First-principles data

Formula, System, Functional, Remark, Vertical distance between the nearest atomic planes of adjacent layers [angstrom], Change in electrostatic potential from the bottom vacuum to the top vacuum [mV], Interlayer shear mode of rigid layers [cm^-1], Rigid-layer compressional mode frequency [cm^-1], Average electrostatic potential at the top-layer atoms relative to the bottom-layer atoms [mV]
antiparallel bilayer HfSe2 with AbC AcB stacking, "at 1 GPa vertical pressure, sites listed from the bottom up, capitals for anions", LDA, not checked against measurements, 2.864, 122.7, 14.2, 35.0, 100.5